Calculated properties

We ran r2SCAN on the (010) GdSi surface (#62) (5.8 Å film) and found that its density of electronic states g(E) within roughly 0.2 eV on either side of the Fermi level is 0.464 states/eV per atom, its spin polarization ratio near the Fermi energy is 62.20 % and its largest local magnetic moment (spin contribution) is 7.317 Bohr magnetons.
We ran rev-vdW-DF2 on HfTi2Se (#63) and found that its density of electronic states g(E) within roughly 0.2 eV on either side of the Fermi level is 0.708 states/eV per atom.
When the (101) CuAl5 surface (#123) (10.9 Å film) is calculated with vdW-DF3-opt2 (remark: doubtful), the density of electronic states g(E) within roughly 0.2 eV on either side of the Fermi level is 0.366 states/eV per atom.
When the (10-10) Hf4In2BN surface (#164) (11.5 Å film) is calculated with HISS, the density of electronic states g(E) within roughly 0.2 eV on either side of the Fermi level is 0.430 states/eV per atom.
We ran r2SCAN on Nb3V3Pt2 (#155) and found that its density of electronic states g(E) within roughly 0.2 eV on either side of the Fermi level is 1.402 states/eV per atom.
When the (100) NbPd4 surface (#87) (15.6 Å film) is calculated with HSE06, the density of electronic states g(E) within roughly 0.2 eV on either side of the Fermi level is 0.426 states/eV per atom.
We ran r2SCAN+SOC on Sn4SbP2 (#166) (remark: doubtful) and found that its density of electronic states g(E) within roughly 0.2 eV on either side of the Fermi level is 0.324 states/eV per atom.
We ran PBEsol on W2Al (#164) and found that its density of electronic states g(E) within roughly 0.2 eV on either side of the Fermi level is 0.503 states/eV per atom, its mean Fermi velocity ⟨v_F⟩ is 5.890 10⁵ m/s, its isotropic shear modulus μ (Hill approximation) is 99.65 GPa, its modulus of elasticity (Hill average) is 263.1 GPa, its elastic tensor component C11 is 415.8 GPa and its elastic tensor component C12 is 199.1 GPa.
We ran r2SCAN on the (11-20) W4C3 surface (#166) (7.5 Å film) and found that its density of electronic states g(E) within roughly 0.2 eV on either side of the Fermi level is 0.438 states/eV per atom.
When the (11-20) BaSbAs surface (#156) (9.6 Å film) is calculated with rev-vdW-DF2, the density of electronic states g(E) within roughly 0.2 eV on either side of the Fermi level is 0.532 states/eV per atom.
We ran PBEsol on AuGa (#62) and found that its density of electronic states g(E) within roughly 0.2 eV on either side of the Fermi level is 0.224 states/eV per atom.
We ran HSE06 on a (11-20)-cut slab of SrAu2Ga2Sn (about 9 Å thick, with Cd for the outermost Au) and found that its density of electronic states g(E) within roughly 0.2 eV on either side of the Fermi level is 0.339 states/eV per atom.
When the (010) CoAsS surface (#31) (9.1 Å film) is calculated with r2SCAN, the density of electronic states g(E) within roughly 0.2 eV on either side of the Fermi level is 0.273 states/eV per atom.
When the (010) La2YRhPd2Sn3 surface (#38) (13.1 Å film) is calculated with PBEsol, the density of electronic states g(E) within roughly 0.2 eV on either side of the Fermi level is 0.603 states/eV per atom.
When the (110) YbGa surface (#221) (12.4 Å film) is calculated with HSE06, the density of electronic states g(E) within roughly 0.2 eV on either side of the Fermi level is 0.329 states/eV per atom.
When a (10-11)-cut slab of Co5Te6 (about 11 Å thick, with Se for the outermost Te) is calculated with r2SCAN, the density of electronic states g(E) within roughly 0.2 eV on either side of the Fermi level is 0.742 states/eV per atom.
We ran optB88-vdW on the (110) surface of CoPtNi2 (P4mm) (7.4 Å film) and found that its density of electronic states g(E) within roughly 0.2 eV on either side of the Fermi level is 1.425 states/eV per atom, its spin polarization ratio near the Fermi energy is -63.57 % and its largest local magnetic moment (spin contribution) is 1.897 Bohr magnetons.
We ran HSE06 on Co2AgCu (#139) and found that its density of electronic states g(E) within roughly 0.2 eV on either side of the Fermi level is 0.266 states/eV per atom and its spin polarization ratio near the Fermi energy is -18.29 %.
We ran HSE06 on the (110) Ti2Cr2C3 surface (#12) (11.3 Å film) and found that its density of electronic states g(E) within roughly 0.2 eV on either side of the Fermi level is 0.353 states/eV per atom.
When the (110) BaCd2 surface (#74) (6.6 Å film) is calculated with r2SCAN, the density of electronic states g(E) within roughly 0.2 eV on either side of the Fermi level is 0.858 states/eV per atom.
We ran r2SCAN on the (110) Cu3SbTe4 surface (#31) (11.1 Å film) and found that its density of electronic states g(E) within roughly 0.2 eV on either side of the Fermi level is 0.543 states/eV per atom.
When the (100) CoSn4 surface (#125) (12.4 Å film) is calculated with PBEsol (remark: doubtful), the density of electronic states g(E) within roughly 0.2 eV on either side of the Fermi level is 0.530 states/eV per atom.
When a (100)-cut slab of Ta2WMo6 (about 12 Å thick (on the ordered crystal's own axes)) is calculated with HSE06, the density of electronic states g(E) within roughly 0.2 eV on either side of the Fermi level is 0.489 states/eV per atom.
When the (100) Nb5Sn surface (#65) (9.2 Å film) is calculated with HSE06, the density of electronic states g(E) within roughly 0.2 eV on either side of the Fermi level is 0.677 states/eV per atom.
When the (100) Y2ZrP3 surface (#139) (7.7 Å film) is calculated with HSE06, the density of electronic states g(E) within roughly 0.2 eV on either side of the Fermi level is 0.255 states/eV per atom.
When the (110) TiRuPtAl surface (#99) (6.6 Å film) is calculated with PBEsol, the density of electronic states g(E) within roughly 0.2 eV on either side of the Fermi level is 0.459 states/eV per atom.
When the (110) surface of La2IrPd (Fm-3m) (7.6 Å film) is calculated with PBEsol (remark: doubtful), the density of electronic states g(E) within roughly 0.2 eV on either side of the Fermi level is 0.583 states/eV per atom.
We ran PBEsol on the (001) VMoTaO6 surface (#113) (17.1 Å film) and found that its density of electronic states g(E) within roughly 0.2 eV on either side of the Fermi level is 0.276 states/eV per atom.
When ZrTi4Ir (#12) is calculated with r2SCAN+SOC, the density of electronic states g(E) within roughly 0.2 eV on either side of the Fermi level is 0.980 states/eV per atom.
When the (11-20) MoNiCu surface (#187) (4.1 Å film) is calculated with HSE06, the density of electronic states g(E) within roughly 0.2 eV on either side of the Fermi level is 0.891 states/eV per atom.
We ran MS-B86bl on Sc2ZrN3 (#71) and found that its density of electronic states g(E) within roughly 0.2 eV on either side of the Fermi level is 0.184 states/eV per atom.
We ran r2SCAN on PtAu4Cu5 (#123) and found that its density of electronic states g(E) within roughly 0.2 eV on either side of the Fermi level is 0.299 states/eV per atom.